Simulation summary

formula & symmetry & method & result \\
\hline
Y5ScAs3Te3 & Cm, monoclinic & r²SCAN & density 5.760 g/cm³; mean distance to the nearest neighbour 2.880 Å; lattice constant a 7.217 Å; lattice constant b 12.50 Å; lattice constant c 7.415 Å; β of the conventional cell 109.0 ° \\
Sc2Hf2BiAs & Imma, orthorhombic & r²SCAN & density 9.208 g/cm³; mean distance to the nearest neighbour 2.885 Å; lattice constant a 5.834 Å; lattice constant b 5.863 Å; lattice constant c 15.41 Å; mean distance from Bi to its 9 nearest neighbours 2.993 Å \\